Computed values

MoTiC [P3m1, no. 156]; r2SCAN+rVV10; calculated band-gap energy 0.00 eV
ordered Si0.5Ge0.5C [P-6m2, no. 187], -2.25% equibiaxial strain in (10-10); rev-vdW-DF2; c 6.777 Å; crystal density 3.570 g/cm³; nearest-neighbor distance averaged over all atoms 1.811 Å; shortest bond length from C to its first coordination sphere 1.810 Å; longest C bond length in the first coordination shell 1.827 Å; lattice strain Δd/d0 of the (10-10) planes 0.782 %
GaInNAs [Pmm2, no. 25]; PET-OMat-S (machine-learned potential) (remark: without LO-TO splitting); ω_max(Γ) 424 cm^-1
alumotantite (TaAlO4), -1.6% equibiaxial strain in (010); PBEsol; softest optical mode frequency at q = 0 (negative if unstable) 92.11 cm^-1
Sn3MgO4 [P4mm, no. 99]; SCAN; effective mass of electrons 0.48 mₑ
Sb8Se6Te5S, atomically thin sheet; PBE; hole conductivity effective mass (directional harmonic mean) 0.251 mₑ
Ti2PbSrO6 [P4/mmm, no. 123], -0.5% equibiaxial strain in (001); PBE; ΔE vs. the undeformed cell 0.769 meV per atom; average in-plane normal stress (+ tensile, − compressive) -1.684 GPa
ordered W0.5Mo0.5N [P3m1, no. 156], +2% equibiaxial strain in (10-10); PBE; average volume per atom 12.1 Å3/atom
PbSiCTe [R3m, no. 160]; HSE06+SOC; calculated band-gap energy 0.61 eV
Rb2CaCoF6 [P4/mmm]; r2SCAN; total magnetic moment per atom 0.00 μ_B/atom
ordered Pt2Ge0.25Si0.75 [P2/m, no. 10], +1% equibiaxial strain in (001); PBEsol; calculated band-gap energy 0.00 eV
Zn3Cd2S3Se2 [R3m, no. 160]; WC (remark: without LO-TO splitting); ω_max(Γ) 333 cm^-1